Q: What does transition-state theory on r2SCAN+rVV10 (no better than guessing on published processes) give for the initial uptake of dicarbonyl(methylcyclopentadienyl)(nitrosyl)molybdenum after the inhibitor acetylacetone (enol) (100 Pa; a full layer wherever it stays) on clean Mo(110) surface versus an a-SiO2 surface with 4.1 OH groups per nm² (P_prec = 10 Pa) (remark: this method missed its lab check on sticking probabilities; first steps on ideal surfaces, not a film's selectivity; one patch of a glass that a learned potential made; the slab has a lower form; this approach missed its lab check on selectivity; uptake on Mo(110) is rough)?
A: The log10 of the uptake rate on Mo(110) over that on SiO2 (150 °C) is -11.9, the log10 of the uptake rate on Mo(110) over that on SiO2 (250 °C) is -10.3 and the log10 of the uptake rate on Mo(110) over that on SiO2 (350 °C) is -9.1.